Computed values

TaSi₂ (tantalum disilicide) (No. 70), Zr(Ta) defect, 25% Zr doping / PBEsol / density of states within about 0.4 eV of the Fermi level 0.311 states/eV per atom
ThTl₃, (111) thin film, ~11 Å thick / PBEsol (remark: doubtful) / density of states within about 0.2 eV of the Fermi level 0.436 states/eV per atom
ordered Hf₀.₂₅Ti₀.₇₅Si (No. 6), neutral V(Si) defect (site 1 of 4), 32-atom supercell / PBE / density of states within about 0.4 eV of the Fermi level 0.514 states/eV per atom
beta-thorium(IV) chloride(110), 9.0 Å thick layer / r²SCAN+rVV10 / ionization potential 8.54 eV
BRh₃Sc (No. 166), Al(B) defect, 1 of 7 replaced / r2SCAN (remark: doubtful: it includes the strain energy of another functional's geometry) / substitution energy 2.83 eV
ordered Ba₃Si₀.₅Ge₀.₅O₅ (No. 121) / HSE06@PBE / calculated band gap 4.93 eV
2H-lanthanum dibromide, two-dimensional crystal, layer count 1 / PBE+D3 / work function 4.05 eV
In₃P₂Sb (No. 156), O(P) defect (site 1 of 2), 1 of 8 replaced / MACE-MPA-0+D3(BJ) (machine-learned potential) / substitution energy -1.28 eV
Sc2InGaO6 (R3), Zn substituting for Ga, 1 in 4 / LDA (remark: doubtful: it includes the strain energy of another functional's geometry) / substitution energy 3.08 eV
L11 CuNi / PBEsol / lattice constant a 2.472 Å / lattice constant c 12.20 Å / density 9.433 g/cm³ / mean distance to the nearest neighbour 2.472 Å / shortest distance between two atoms 2.472 Å
rock-salt hafnium monocarbide, P(C) defect, 1 of 16 replaced / PBE / substitution energy 0.51 eV
hexagonal lanthanum(III) chloride(0001), 8.6 Å thick layer / r²SCAN+D4 (remark: doubtful: it includes the strain energy of another functional's geometry) / surface energy 0.45 J/m2